Computed values

Calculations on Rb<sub>4</sub>PdP<sub>2</sub>S<sub>8</sub> [No. 2] with r2SCAN+rVV10 yield an electron effective mass along a direction 2° from [10−1] of 1.4 m0 and an electron effective mass along a direction 21° from [101] of 20 m0.
With r2SCAN, we obtain for BaMgZnSn<sub>2</sub> [No. 119] an electronic density of states N(E<sub>F</sub>) with SO coupling of 0.17 per eV per atom.
With r2SCAN+rVV10 shifted to the HSE06 gap, we obtain for Pr<sub>2</sub>(C<sub>2</sub>O<sub>4</sub>)<sub>3</sub>·6H<sub>2</sub>O [No. 2] (remark: 4f levels left out) a direct absorption edge (α = 1 μm⁻¹) of 5.48 eV, a theoretical absorption edge offset above E<sub>g</sub> of 0.56 eV, a direct absorption edge (α = 10 μm⁻¹) of 6.28 eV, an α at 589 nm (direct transitions only) of 0.00 per μm and an ideal solar cell efficiency η (thickness L = 0.5 μm, direct absorption) of 0.0 %.
With r2SCAN, we obtain for ordered W<sub>0.5</sub>Mo<sub>0.5</sub> [No. 227] a ⟨V<sub>Bader</sub>⟩(W) of 16.6 Å^3 and a ⟨V<sub>Bader</sub>⟩(Mo) of 14.9 Å^3.
With r2SCAN+rVV10, we obtain for Cs<sub>2</sub>CdBrCl<sub>3</sub> [No. 71] a b-axis hole effective mass of 0.42 m0 and a m*<sub>h</sub>,a of 0.82 m0.
Calculations on Pd<sub>2</sub>ZnIn [No. 123] with r2SCAN yield a plasma frequency of 7.55 eV, a Fermi-surface rms average of v<sub>F</sub> of 9.74 ×10⁵ m/s, a ρλ of 8.75 ×10⁻¹⁶ Ω m², a lowest plasma frequency ω<sub>p</sub> of 7.27 eV, a maximum plasma energy ħω_p of 8.08 eV and a resistivity × MFP along the best axis of 8.74 ×10⁻¹⁶ Ω m².
With r2SCAN shifted to the HSE06 gap, we obtain for HgP<sub>2</sub>H<sub>4</sub> [No. 9] a static refractive index n(0) of 2.06, an ε<sub>∞</sub> of 4.26, an index of refraction n for 589 nm light of 2.19, a static electronic birefringence of 0.203, a birefringence value (Δn) at λ = 589 nm of 0.270 and a ν<sub>d</sub> of 11.
With r2SCAN+SOC, we obtain for C<sub>11</sub>H<sub>11</sub>Br<sub>2</sub>NO<sub>5</sub> [No. 2] a SOC-induced valence-band spin splitting of 0.00 meV, a valence-band spin-splitting strength α<sub>v</sub> of 0.00 eV Å, a spin-orbit-induced spin splitting in the conduction band of 0.00 meV and a spin-splitting coefficient α for conduction electrons of 0.00 eV Å.